crystal & space group & case & functional & remark & result \\
\hline
monoclinic zirconia & - & pair made of Cl replacing O and N replacing O, charge -1, spin 1/2, on the O site with 4 Zr at a mean 2.21 Å and the O site with 3 Zr at a mean 2.09 Å, about C1 symmetry, nucleus: Zr with 7 O at 2.04 to 2.31 Å, 3.27 Å from the atom with the most spin & HSE06 & not checked against measurements & C$_Q$(⁹¹Zr) -20.2 MHz; quadrupolar asymmetry parameter η$_Q$ 0.61 \\
HZO & Pc, no. 7 & pair made of La replacing Zr and Ti replacing Hf, polar orthorhombic phase, Hf and Zr in alternate (001) planes, charge 0, spin 1/2, about C1 symmetry, nucleus: Zr with 7 O at 2.03 to 2.29 Å, 2.17 Å from the atom with the most spin & r2SCAN on HSE06 geometries & a lower, rearranged state exists & C$_Q$(⁹¹Zr) 34.6 MHz; spin density integrated over the atom's Voronoi cell -0.014 electrons \\
ZrSiO4 & I41/amd & Y on Zr's site, charge 0, spin 1/2, about C1 symmetry, nucleus: Zr with 8 O at 2.06 to 2.31 Å, 2.13 Å from the atom with the most spin & HSE06 & the defect's images may have set the spin's place & C$_Q$(⁹¹Zr) -21.6 MHz; quadrupolar asymmetry parameter η$_Q$ 0.61; spin density integrated over the atom's Voronoi cell -0.014 electrons; net s-electron spin within the atom's projector augmented-wave sphere -0.003 electrons; p-projected spin magnetization within the atom's PAW sphere -0.001 electrons; d-orbital spin population in the atom's PAW sphere -0.010 electrons \\